Computed values

We ran r2SCAN+rVV10 on Zn8Se3S5 (#217) and found that its magnetic moment is 0.0 Bohr magnetons per atom.